When Sr2NaAsO4 [Pmn21, No. 31] is calculated with r2SCAN, the net spin moment is 0.00 μB per atom.